- Mn<sub>2</sub>O(PO<sub>4</sub>) (C2/c, No. 15): r2SCAN+rVV10 V/N 11 Å^3/atom
- PdBeAs (P4/nmm, No. 129): r2SCAN net magnetization 0.0 μB/atom
- MgMn<sub>4</sub>Se<sub>5</sub> (Cmcm, No. 63): r2SCAN+rVV10 net magnetization 0.0 μB/atom
- Zn<sub>3</sub>TeO<sub>6</sub> (R-3, No. 148): PBE mass density 5.92 g/cm³, formation energy ΔE<sub>cp</sub> relative to the most competing phases 23 meV/atom, cohesive energy per atom 3.67 eV/atom